Calculated properties

HSE06 ΔSCF on r²SCAN+rVV10 geometries gives a C atom (bonded to 3 H and S) of intact adsorbed MeSO3H on surface of dried amorphous SiO2, with exposed Si atoms under strain and 1.4 free OH per square nanometre (adsorbate coverage of 0.69 per nm²) (remark: its lab check passed, but had no case like this; one small patch, and a learned potential made the glass; the surface is metastable, as it has a lower form; at best metastable, as a reacted form is lower) an E_B(C 1s) (adsorbate-free surface E_vac = 0, calibrated to one experimental line) of 292.32 eV.